Simulation summary

[HSE06 ΔSCF on r2SCAN+rVV10 geometries] bare Ge(100) slab with p(2×2) dimer buckling, surface Ge atom (bonded to 3 Ge, and to Mo of the adsorbate; 0.5 Å below the adsorbate-free surface's top heavy atom) beside the adsorbed product of the step MoO2Cl2 → MoO2Cl* + Cl*, coverage = 0.78/nm2 (remark: its lab check passed, but had no case like this; a 3p hole stands in for the 3d one; the product may have lower forms): germanium 3d5/2 ionisation energy referred to the adsorbate-free surface's vacuum level after calibration against a single measured line = 33.94 eV, germanium 3d5/2 core-electron binding energy shift (ΔCEBE) from the same level in the substrate = 0.12 eV
[HSE06 ΔSCF on r2SCAN+rVV10 geometries] Si0.5Ge0.5(100) with Si–OH and Ge–H on every dimer, alternating sides along the dimer row, surface Ge atom (bonded to H, 2 Ge and Si, and to Mo of the adsorbate; 1.7 Å below the adsorbate-free surface's top heavy atom) beside reacted MoO2Cl2 (split into Cl2MoO (on Ge and H) and O (on Ge and Si)), coverage = 0.82/nm2 (remark: its lab check passed, but had no case like this; one random arrangement of the alloy; a 3p hole stands in for the 3d one; other products may be lower): germanium 3d5/2 ionisation energy referred to the adsorbate-free surface's vacuum level after calibration against a single measured line = 33.61 eV, germanium 3d5/2 core-electron binding energy shift (ΔCEBE) from the same level in the substrate = 0.19 eV